Simulation summary

hydroxylated α-cristobalite SiO$_2$(101) (single silanols, 4.9 OH/nm²), band of the C-C stretch of CH bonded to two C and Mg (mixed with the bend of CH bonded to two C and Mg; the higher in wavenumber of 2 such; 2 modes per cell) at the reacting site after the step O-SiMe3* + MgCp2 → O-Mg(C5H5)* + Si(C5H5)Me3 (earlier: SiMe3(NMe2) binds at O-H and loses NMe2 as HNMe2), cell covering 1.6 square nanometres
functional: rev-vdW-DF2
remark: the product may have lower forms
mean length of the bonds involved in the stretch: 1.424 Å